Q: What does ωB97M-V//r2SCAN+rVV10 give for bis(ethylcyclopentadienyl)ruthenium adsorbed on a full inhibitor layer of methanesulfonic acid (bound by MeSO3H + NH2* → CH3SO3* + NH3; 3.4 per nm²) on amorphous Si3N4 surface with 4.3 NH2 nm⁻² and 4.3 NH nm⁻² (1.16 nm² cell) (remark: not checked against measurements; one patch of a glass that a learned potential made; the slab has a lower form)?
A: The non-dissociative adsorption energy (negative if bound) is -0.89 eV.

Task: estimate the ωB97M-V//ωB97X-D3(BJ) result for gaseous ZnH(tBu) (name: (tert-butyl)hydridozinc) (remark: not checked against measurements; the ion is at best metastable).
Answer: adiabatic electron affinity -0.33 eV and vertical detachment energy (VDE) of the anion 0.31 eV

Task: estimate the r²SCAN result for an O atom (neighbours Zn at 1.87 Å (which has 4 O), Zn at 2.01 Å (5 O), In at 2.18 Å (6 O), In at 2.18 Å (6 O)) in indium zinc oxide (amorphous, 1 In per 1 Zn) (defect-free, quenched sample 3) (remark: not checked against measurements; a learned potential made the glass).
Answer: ΔEB(O 1s, initial state) with respect to the pristine-film O average 0.44 eV

Task: estimate the r2SCAN+rVV10 result for a surface Ru atom (bonded to 9 Ru, and to Cl of the adsorbate; 1.2 Å below the adsorbate-free surface's top heavy atom; one of 2 alike) beside reacted SiH2Cl2 (split into ClHSi (on O and Ru), H (on Ru) and Cl (on Ru)) on Ru(0001), with a quarter layer of O in hcp hollows (2×2) (coverage 0.99 per nm²) (remark: other products may be lower).
Answer: lower end of the Ru–Ru bond-length range 2.58 Å, max. Ru-Ru bond distance 2.74 Å and bond length between surface Ru and adsorbate Cl 2.57 Å

Task: estimate the ωB97M-V//ωB97X-D3(BJ) result for the gas-phase dissociation Ru(dmbd)(CO)3⁺ → Ru(dmbd)(CO)2 + CO⁺ (dmbd: 2,3-dimethylbutadiene) (remark: not checked against measurements).
Answer: E_diss at 0 K 8.54 eV

Q: What does r²SCAN give for the polar Pca2₁ phase of Hf0.5Zr0.5O2 with 12.5 cat.% Ga and 12.5 cat.% Ta (stress-free, one quasi-random Hf12Zr12Ga4Ta4O64 cell) (remark: not checked against measurements; the polar phase is strongly distorted; uncertain, as one strain is very soft)?
A: The bulk modulus (Voigt–Reuss–Hill average) is 140 GPa and the G_VRH is 69 GPa.

Task: estimate the RPBE//r2SCAN+rVV10 result for the reaction H2 → H* + H* on Co(0001)-(1×1)-H with H in fcc sites (0.84 nm² cell) (remark: r2SCAN+rVV10 missed its lab check on barriers).
Answer: energy barrier with respect to the adsorbed state 1.59 eV and transition-state energy relative to the separated reactants 1.61 eV

Task: estimate the r²SCAN result for the H–O complex (H_i–O_C) in 4H-silicon carbide (in its lowest form at each charge) (remark: not checked against measurements).
Answer: minimum principal component of the elastic dipole tensor, charge state +1, Fermi level at the valence band maximum (positive for expansion) -3.3 eV, elastic dipole P_mid (intermediate eigenvalue, positive for outward expansion of the crystal), charge +1, EF = VBM 0.4 eV and most positive principal value of the elastic dipole tensor for charge state +1, Fermi level pinned at the VBM (positive for an expansive defect) 18.1 eV

Q: What does r²SCAN give for a free-standing (100) slab, 0.77 nm thick, of cubic iridium (Ir) (No. 225) (4 atomic layers, with 6.7 Cl atoms/nm² adsorbed in an ordered layer on the top face, 300 K, current along [001]) (remark: not checked against measurements)?
A: The width-normalised ballistic conductance for a chemical potential shift of -0.2 eV is 15.8 G₀/nm, the width-normalised ballistic conductance for a chemical potential shift of -0.1 eV is 14.9 G₀/nm, the width-normalised ballistic conductance for a chemical potential shift of +0.1 eV is 13.9 G₀/nm and the width-normalised ballistic conductance for a chemical potential shift of +0.2 eV is 12.8 G₀/nm.

Task: estimate the DLPNO-CCSD(T)/CBS//B3LYP-D4 plus ωB97M-V/SMD solvation result for Si–O bond cleavage in Si(OH)F2-OSiH3 (SiO2 cluster model) by two HF molecules in aqueous solution (3 further explicit waters, etchant at 1 mol/L, its parts already together, associative path) (remark: this method missed its lab check).
Answer: activation free energy at 25 °C (largest rise from the reactants or any earlier minimum) 47.0 kJ/mol and log10 of the Eyring rate constant per bond (s⁻¹) at 25 °C and 1 M preassociated etchant 4.6

Q: What does r2SCAN+rVV10 give for zinc blende Zn0.67Mg0.33O doped with Ga on 12.5% of cation sites, charge-compensated by cation vacancies on 6.25% of cation sites (stress-free, one quasi-random Zn23Mg16Ga6O48 cell)?
A: The effective coordination number (ECN) of Zn is 3.9, the mean interatomic distance from Zn to its bonded neighbors is 1.964 Å, the effective coordination number (ECN) of Mg is 3.9, the mean interatomic distance from Mg to its bonded neighbors is 1.959 Å, the effective coordination number (ECN) of Ga is 3.9 and the mean interatomic distance from Ga to its bonded neighbors is 1.856 Å.

Task: estimate the ωB97M-V//r2SCAN+rVV10 result for atomic N adsorbed on fluorinated monoclinic HfO2(-111), with 18.3 F per nm² (coverage 0.76 per nm²) (remark: not checked against measurements; the surface is metastable, as it has a lower form; a bond of the surface opens).
Answer: adsorption energy E_ads (negative = exothermic) -0.44 eV and E_ads (vs. ½ N2) 4.57 eV